Ca2Hg3In3 (Im-3m) / DFT (r2SCAN) / magnetic moment 0.00 μB per atom
PdTlLiF6 (P-31c, #163) / DFT (r2SCAN) / volumetric mass density 6.20 g cm⁻³ / energy above the lowest-energy combination of other phases 42 meV/atom / E_coh 3.50 eV atom⁻¹